DFT results

crystal & symmetry & case & theory & remark & E$_{form}$ [eV] \\
\hline
Zr$_2$InGa$_2$ & P4/mbm & neutral point defect In$_{Ga}$, 30-atom cell, from the pure elements & SevenNet-l3i5 (machine-learned potential) & - & 1.02 \\
Sr$_2$Pt$_4$Ga$_3$As & C222 & neutral point defect Va$_{Ga}$ (4-fold site), 30-atom cell, from the pure elements & r²SCAN+SOC & doubtful: it includes the strain energy of another functional's geometry & 0.83 \\
HfPtPd$_2$ & P4/mmm & neutral point defect Hf$_{Pt}$, 32-atom cell, from the pure elements & PET-OMat-S (machine-learned potential) & - & 2.56 \\
SrAu$_2$ZnSn & I$\bar{4}$m2 & neutral point defect Va$_{Sn}$, 25-atom cell, from the pure elements & PBEsol & - & 1.54 \\
NbW$_3$S$_3$Se$_5$ & P3m1 & neutral point defect Va$_{S}$ (site 1 of 3), 36-atom cell, from the pure elements & PET-OMAD-S (machine-learned potential) & doubtful: it includes the strain energy of another functional's geometry & 3.73 \\
Ga4AlP2As3 & P1 & neutral P vacancy (next to 4 Ga), 30-atom cell, from the pure elements & LAK & doubtful: it includes the strain energy of another functional's geometry & 3.74 \\
Ti$_2$NbZn & P4/mmm & neutral point defect Va$_{Nb}$, 32-atom cell, from the pure elements & HSE06 & doubtful: it includes the strain energy of another functional's geometry & 2.25 \\
Ga$_4$AlBP$_6$ & P3m1 & neutral point defect Al$_{B}$, 48-atom cell, from the pure elements & PBEsol & - & -1.99 \\
NbVI$_6$ & P$\bar{3}$1m & neutral point defect Ar$_{i}$, 24-atom cell, from the pure elements & HSE06+D3(BJ) & doubtful: it includes the strain energy of another functional's geometry & 1.51 \\
Zr$_2$IrCo & R$\bar{3}$m & neutral point defect Co$_{Zr}$, 32-atom cell, from the pure elements & r2SCAN & - & 1.76 \\
CsKNa$_2$Te$_2$ & P4mm & neutral point defect Va$_{Na}$, 24-atom cell, from the pure elements & WC & doubtful: it includes the strain energy of another functional's geometry & 2.53 \\
Ca$_3$Cu$_2$Ga$_9$ & C2/m & neutral point defect Va$_{Ga}$ (8-fold site), 28-atom cell, from the pure elements & SOGGA & doubtful: it includes the strain energy of another functional's geometry & 1.46 \\
PtSe$_2$Br$_2$ & - & neutral point defect Se$_{Br}$ in a sheet, 20-atom cell, from the pure elements & r2SCAN & - & 1.43 \\
Zr2Ta2WC5 & Cm & neutral Zr vacancy (site 2 of 2), 30-atom cell, from the pure elements & PBEsol & - & 6.48 \\
SnSi6C & P1 & neutral Si-on-C antisite, 32-atom cell, from the pure elements & PET-OMat-S (machine-learned potential) & - & -0.79 \\
MgCO$_3$ & P321 & neutral point defect C$_{i}$, 45-atom cell, from the pure elements & r2SCAN & - & 5.19 \\
NaGeP & P3m1 & neutral point defect Va$_{Ge}$, 72-atom cell, from the pure elements & BEEF-vdW & doubtful: it includes the strain energy of another functional's geometry & 2.48 \\
NbRhNi$_4$ & F$\bar{4}$3m & neutral point defect Rh$_{Nb}$, 24-atom cell, from the pure elements & mBEEF & doubtful: it includes the strain energy of another functional's geometry & 1.83 \\
Mg$_2$Sc$_3$Hf & P4/mmm & neutral point defect Sc$_{i}$, 24-atom cell, from the pure elements & r2SCAN & doubtful & 3.22 \\
MnCu$_3$Te$_4$ & P$\bar{4}$3m & neutral point defect Cu$_{Mn}$, 32-atom cell, from the pure elements & PBEsol & - & 0.67 \\
Sn$_3$Ge$_8$C$_3$ & Cm & neutral point defect Ge$_{i}$, 42-atom cell, from the pure elements & PBEsol & - & 0.81 \\
MgHfNi$_4$ & F$\bar{4}$3m & neutral point defect Va$_{Mg}$, 24-atom cell, from the pure elements & r²SCAN+rVV10 & - & 1.75 \\
Ca$_4$MgTe$_5$ & R$\bar{3}$m & neutral point defect Va$_{Ca}$ (site 2 of 2), 30-atom cell, from the pure elements & r2SCAN & - & 5.74 \\
Cd6HgS3Te4 & R3m & neutral S-on-Te antisite (site 3 of 4), 42-atom cell, from the pure elements & r²SCAN+rVV10+SOC & doubtful: it includes the strain energy of another functional's geometry & -0.50 \\